First-principles data

* β-quartz germanium dioxide in P6_222: SevenNet-0 (machine-learned potential) total energy with respect to the Fd-3m structure -68.25 meV atom⁻¹